{"formula": "K3SnAs3", "sg": "Cm", "xc": "r²SCAN+rVV10", "N(EF) with SOC [per eV per atom]": 0.12}
{"formula": "Sc3SbSe2", "sg": "C2/c", "xc": "DFT (r2SCAN)", "Sc 3d partial density of states at the Fermi level per eV per Sc atom": 0.90, "Sb 5s partial density of states at the Fermi level per eV per Sb atom": 0.005, "Sb 5p partial density of states at the Fermi level per eV per Sb atom": 0.11, "Se 4p partial density of states at the Fermi level per eV per Se atom": 0.053}
{"formula": "Zr5Si2Bi", "sg": "I4/mcm", "xc": "DFT (r2SCAN)", "incompressibility [GPa]": 122}
{"formula": "Y3GaC3", "sg": "Pmma", "xc": "DFT (r2SCAN)", "plasma frequency [eV]": 3.39, "r.m.s. Fermi speed [×10⁵ m/s]": 5.09, "ρλ [×10⁻¹⁶ Ω m²]": 23.1, "plasma frequency along the direction where it is lowest [eV]": 2.31, "max. plasma freq. [eV]": 3.89, "product of resistivity and electron mean free path along the most favourable axis [×10⁻¹⁶ Ω m²]": 18.5}
{"formula": "Li2ScPuO6", "sg": "R3", "xc": "r²SCAN+U", "average Bader charge of Li [e]": 0.91, "average Bader charge of Sc [e]": 2.14, "average Bader charge of Pu [e]": 2.79, "average Bader charge of O [e]": -1.12}
{"formula": "NbV2Mn3", "sg": "P4/mmm", "xc": "DFT (r2SCAN)", "ρλ along the worst axis [×10⁻¹⁶ Ω m²]": 112}
{"formula": "K2Cr2UTe6", "sg": "C2/m", "xc": "hybrid DFT (HSE06)", "calculated energy band gap [eV]": 0.8}
{"formula": "AuGa5Te8", "sg": "P-42m", "xc": "r²SCAN+rVV10 shifted to the HSE06 gap", "calculated absorption edge offset above Eg [eV]": 0.19, "photon energy at which the direct absorption coefficient reaches 10 μm⁻¹ [eV]": 2.10, "direct absorption coefficient at 589 nm [per μm]": 10, "ideal solar cell efficiency for a 0.5 μm thick absorber with direct absorption only [%]": 26.6}